First-principles data

With optPBE-vdW, we obtain for tetragonal MnIn₂ in P4/mmm, No. 123 a mean density of states in a window of roughly ±0.2 eV centred on E_F of 0.639 states/eV per atom, a mean carrier speed at the Fermi energy of 4.417 10⁵ m/s, a spin polarization ratio near the Fermi energy of -23.82 %, an isotropic shear modulus μ (Hill approximation) of 35.95 GPa, an E_VRH of 89.30 GPa and a C11 of 123.5 GPa.